DFT results

crystal; symmetry; case; functional; remark; result
a-InGaZnO4 at a low density of 5.53 g/cm³; -; "O vacancy (charge +1; the missing O was bonded to 2 In, 1 Ga and 1 Zn; nearest metals Ga at 1.7 Å, Zn at 2.0 Å, In at 2.5 Å, In at 2.9 Å and Ga at 3.2 Å)"; DFT (r2SCAN); "not checked against measurements; a learned potential made the glass; this form is never the stable one in HSE06"; "overall ESR hyperfine broadening from In, Ga and H nuclei (standard deviation σ) 57.1 mT; root-mean-square width of the entire electron spin resonance spectrum arising from indium, gallium and hydrogen hyperfine interactions (neglecting the nucleus that broadens it most) 14.3 mT; normalized participation ratio of the spin density (~170-atom cell) 0.052"
MoO(ads) → Mo(ads) + O(ads) on C-covered Mo(110) (7.1 C atoms/nm²); -; lateral cell area: 1.12 nm²; optB88-vdW//rev-vdW-DF2; "the same calculation in rev-vdW-DF2 missed its lab check on clean surfaces' barriers; the surface itself rearranges; the layer rearranges into a lower form than its reference; the layer has a lower arrangement that the search missed; the layer rearranges into a higher form than its reference, and a lower one may exist; the search may have missed a lower arrangement of the layer; may include a further rebuilding of the surface; only an estimate, as no saddle converged"; activation energy of the reverse reaction from the separately adsorbed products 0.96 eV
Co; Fm-3m; interstitial B, ferromagnetic, under 1 bar each of B2H6 and H2, if no compound forms; r2SCAN on rescaled RPBE geometries; "the same calculation in RPBE missed its lab check on heats of solution; this functional tends to overestimate metals' moments"; "common logarithm of the equilibrium B-to-host atom ratio in solid solution at 100 °C -11.9; common logarithm of the equilibrium B-to-host atom ratio in solid solution at 400 °C -4.3"
2×1-reconstructed (100) face of germanium with each row consisting of identically oriented OH–Ge–Ge–H dimers; -; band of the symmetric Mo-O stretch of O bonded to Mo (one mode per cell) at the reacting site after the step O-H* + MoO2Cl2 → O-MoO2Cl* + HCl, A_cell = 1.3 nm²; rev-vdW-DF2; "not checked against measurements; the product may have lower forms"; infrared intensity per cell for polarization perpendicular to the surface 1.0 km/mol
CH3CCHCH on the silicon-terminated PtSi(011) surface, Miller index referred to axes b < a < c; -; -; rev-vdW-DF2; -; "d_min(C–Si), adsorbate C to surface Si 1.87 Å; d_min(C–Pt), adsorbate C to surface Pt 2.27 Å; d(C–H) in the adsorbate 1.10 Å; maximum C–C bond distance in the adsorbate 1.50 Å"
Cu(111) (clean surface); -; "reaction AlMe3 → C3H8Al* + H* (by C-H scission; AlMe3 = trimethylaluminium), slab cell with a surface area of 0.88 nm²"; RPBE//r2SCAN+rVV10; not checked against measurements; reaction energy before product desorption, relative to the separated reactants 0.83 eV
the gas-phase reaction SiF4(PH3) → SiF4 + PH3; -; -; PBE0-D3(BJ); "not checked against measurements; a ligand is only loosely held"; "bond dissociation enthalpy, ΔH_298 4.4 kJ mol⁻¹; entropy of reaction at 298 K and 1 bar 92 J/(mol K)"
ZnS (zinc sulfide); F-43m; antiphase boundary on (110), after in-plane rigid-body translation from the ideal structure, free electron concentration 2×10²⁰ cm⁻³; LDA on r2SCAN geometries; not checked against measurements; planar fault energy 2325 mJ/m²
gas-phase dissociative electron attachment e⁻ + TiCpH → TiH + Cp⁻; -; -; ωB97M-V//ωB97X-D3(BJ); not checked against measurements; 0 K thermochemical limit for the reaction 2.59 eV
free-standing (-111) slab of monoclinic (P21/c) Hf0.5Zr0.5O2 with 6 cation layers; -; Hf and Zr in alternate planes, bare, doped with 1 Ti for Hf per 44 Å² cell, dopants in the outermost cation layer; r2SCAN on r2SCAN+rVV10 geometries; the same calculation in r2SCAN+rVV10 missed its lab check; Ti seg. energy vs. mid-film position (favorable when negative) -0.262 eV per Ti
an isolated pair of neutral Hf and Pb atoms; -; lowest electronic state found, spin-unrestricted; scalar-relativistic r2SCAN; -; "Nα − Nβ at R = 1 Å 2; Nα − Nβ at R = 1.1 Å 2; Nα − Nβ at R = 1.2 Å 4; Nα − Nβ at R = 1.3 Å 2; Nα − Nβ at R = 1.4 Å 2; Nα − Nβ at R = 1.5 Å 2"
isolated system of one neutral copper atom and one neutral mercury atom; -; pair energy minus the sum of the isolated-atom energies, lowest state found; scalar-relativistic Hartree-Fock; not checked against measurements; pair potential V(r) at r = 2.4 Å 0.647 eV
3C-silicon carbide; -; Cd-on-C substitution (Cd(C)); hybrid DFT (HSE06); -; "dNN(Cd–Si) at q = +1 2.31 Å; magnitude of the Cd displacement from its lattice site for defect charge +1 0.01 Å; dNN(Cd–Si) at q = 0 2.29 Å; magnitude of the Cd displacement from its lattice site for defect charge 0 0.08 Å"
quartz (silica); P3221; vacancy-C pair (V(Si)–C(Si)), charge -3, spin 1/2, about C1 symmetry, nucleus: Si with 4 O at 1.58 to 1.65 Å, 3.59 Å from the atom with the most spin; PBEsol on HSE06 geometries; HSE06, which gave the structure, may spread the hole too far; spin density integrated over the atom's Voronoi cell 0.017 electrons
a shorted capacitor of wurtzite Al0.67Sc0.33N (0001) between Ti-ended TiN(111) electrodes; -; 8 cation planes thick, ordered alloy with zigzag chains of the rarer cation, rock-salt TiN strained to fit the film, abrupt single-domain model, with 1/3 N removed for each outermost cation at its top interface, polarized toward the top interface; PBEsol on r2SCAN+rVV10 geometries; "not checked against measurements; the electrode is strained by up to 5.6%"; out-of-plane internal field E_int in the film (positive if parallel to the polarization) -0.4 MV/cm
monoclinic hafnium oxide; -; H-Sr pair (H(i)–Sr(Hf)), total magnetic moment 1 μB for q = +2 and 0 μB for q = +1, metastable configuration at q = +1; HISS; such values missed their lab check; "effective vibrational energy ħΩ of the charge +2 state along the +2/+1 configuration coordinate 27 meV; relaxation energy in charge state +1, from the equilibrium geometry of charge state +2 1.50 eV; Huang–Rhys factor in charge state +1, starting from the geometry of charge state +2 45; effective vibrational energy ħΩ of the charge +1 state along the +2/+1 configuration coordinate 29 meV; PL band width W(0 K) for electron capture by the +2 state 0.56 eV"
Si0.5Ge0.5(100) (2×1) reconstruction with one F on each atom of the dimers; -; etch step F2(g) → F (on a further Ge) + F (on its neighbour Si and the site's own Ge), with the surface's Si-Ge (the named bond) parted (the first reaction of F2 near the Ge-Si back bond of (*Si)2(*SiF)GeF), at a site where one Si atom starts bonded to Si at 2.35, Ge at 2.39, Ge at 2.40, Ge at 2.40 Å, 1.22 nm² cell; HSE06-D3(BJ)//r2SCAN+rVV10; "not checked against measurements; one random arrangement of the alloy"; "reactant adsorption energy before reaction (negative means binding) -0.04 eV; reaction energy referenced to the separated reactants -4.69 eV"
a-SiOCN containing 11 at.% H (Si40O40N18C10H14 cell); -; one CH4 molecule, at one cell's bottleneck, in a ring of 8 Si, 1 C, 2 N and 5 O atoms, centred 2.04 Å from the nearest atom of the undisturbed glass, closest contact H to H 1.89 Å; PBE0-D3(BJ) on r2SCAN+rVV10 geometries; "not checked against measurements; the glass is a bond-switching model"; "ETS − E_gas for permeation (TS: highest point of the easiest path through the glass, gas: free-gas reference state) 0.51 eV; bottleneck energy of the easiest diffusion path through the glass, relative to the most stable site 0.85 eV"
otherwise H-covered Si(001)-2×1; -; "band of the scissor of GeH2 bonded to two Si (one mode per cell) at the reacting site before the step Cl* + H* → HCl(g) (with both atoms from the first of two neighbouring top atoms that aren't dimerised (SiH-Cl and GeH-H); each site atom also has an outer H), 2.4 nm² cell"; r2SCAN+rVV10; "not checked against measurements; this method's intensities are noisy on Si and Ge, and weak ones by twofold or more"; infrared intensity per cell for polarization perpendicular to the surface 14 km/mol
OH-terminated a-MoO3 (4.1 OH/nm²) as a model for molybdenum native oxide; -; inhibitor layer of butanethiol (bound by BuSH + OH* → C4H9S* + H2O), slab cell with a surface area of 1.46 nm²; optB88-vdW//r2SCAN+rVV10; "r2SCAN+rVV10 missed its lab check on layers' densities and losses; one patch of a glass that a learned potential made; the full layer is unfavourable at 200 °C and 100 Pa; this layer may not form"; saturated surface coverage, with filling stopped when sites run out or the energy gain per further molecule is more than 0.5 eV below that of the first 4.1 molecules per nm²
Si-terminated NiSi2(111) slab with I substituted at one Si site 4.6 Å below the surface; -; -; r2SCAN+rVV10 on rescaled rev-vdW-DF2 geometries; the same calculation in rev-vdW-DF2 missed its lab check on pure metals; E_f(I_Si) vs. HI(g) − 0.5 H2(g) and solid Si 4.75 eV
gaseous W(vinyl)F5; -; -; PBE0-D3(BJ); -; "dipole moment of the molecule, μ 2.83 D; E_HOMO -8.98 eV; calculated H-L gap 4.82 eV; zero-point vibrational energy (ZPVE) 141.5 kJ mol⁻¹; standard molar entropy at 298 K 419 J/(mol K); harmonic wavenumber of the strongest infrared band 697 1/cm"
decomposition of surface-bound RuF2 to surface-bound RuF and fluorine adatom on Ru(0001); -; -; harmonic transition-state theory on RPBE//rev-vdW-DF2; -; "200 °C forward rate constant, log10(k/s⁻¹) 11.5; 300 °C forward rate constant, log10(k/s⁻¹) 11.8; 400 °C forward rate constant, log10(k/s⁻¹) 12.0; base-10 logarithm of the per-site reverse rate constant in s⁻¹ at 300 °C and unit coverages 8.1"
polar orthorhombic (Pca21) Hf0.5Zr0.5O2 with Al on 12.5% of the cation sites and Ta on 12.5% of the cation sites; -; stress-free, one quasi-random Hf12Zr12Al4Ta4O64 cell, uniform polarization reversal with oxygen crossing the cation planes, through Pbcm; r2SCAN+rVV10; not checked against measurements; "polarization reversal barrier 151.3 meV per formula unit; E_reversed − E_initial (dopants fixed in place) 3.2 meV per formula unit; half the switched polarization along c 83.3 μC/cm²"
gaseous [CuI]2; -; name: copper monoiodide dimer; ωB97M-V//ωB97X-D3(BJ); -; "E(cation, optimized) − E(cation, neutral geometry) -0.20 eV; ΔE_relax of the anion (neutral geometry → rearranged minimum) -0.86 eV"
a-Al2O3 slab with 7.2 surface OH per nm²; -; reaction OH* + ethanedithiol → C2H5S2* + H2O (ethanedithiol = 1,2-ethanedithiol), slab cell with a surface area of 1.11 nm²; ωB97M-V//r2SCAN+rVV10; "r2SCAN+rVV10 missed its lab check on barriers; one patch of a glass that a learned potential made; the slab has a lower form"; "activation energy from the adsorbed state 0.58 eV; energy of the transition state with respect to the separated reactants -0.40 eV"
w-Al0.833Y0.083B0.083N with a 180° domain wall on (10-10); -; zigzag inversion domain boundary (IDB*), single random configuration of 216 sites; r2SCAN+rVV10; -; "a_single-domain 3.144 Å; monodomain lattice parameter c 4.952 Å"
Co/Si-terminated CoSi(100) with one Si atom 0.6 Å below the surface replaced by As; -; -; BEEF-vdW on rescaled rev-vdW-DF2 geometries; "the same calculation in rev-vdW-DF2 missed its lab check on pure metals; the clean slab may be magnetic"; ΔE_sub (As from AsH3(g) − 3/2 H2(g), Si to Si(s)) -0.10 eV
gas-phase dissociative electron attachment e⁻ + TaCl4(StBu) → TaCl3(StBu) + Cl⁻; -; -; r2SCAN-D4//ωB97X-D3(BJ); not checked against measurements; 0 K thermochemical limit for the reaction 0.03 eV
gaseous tetraethoxohafnium (Hf(OEt)4); -; Hf atom (bonded to 4 O), isolated gas-phase molecule; RPBE ΔSCF on r2SCAN+rVV10 geometries; "its lab check passed, but lacked some of these elements; less sure for a transition metal in a compound"; Hf 4f7/2 core-level shift with respect to Hf bound to 4 Cl atoms in gaseous HfCl4 -2.85 eV
reaction Al(acac)(CH3)* → Al(CH3)* + acac* on Rh(111); -; acac: acetylacetonate; rev-vdW-DF2; this method puts whole depositions too far uphill; energy of reaction with all species adsorbed separately 1.02 eV
orthorhombic Pca2₁ HfO2 with Ce on 12.5% of cation sites, the dopants ordered in consecutive neighbouring cation planes perpendicular to the polar phase's a axis; -; polarization flipped uniformly in a stress-free Hf28Ce4O64 cell, polar layers and nonpolar spacers trading roles; r2SCAN+rVV10; another path to the same state is lower; "transition-state cell volume normalized per cation site 36.38 Å3; calculated bandgap energy (at the transition state) 2.44 eV"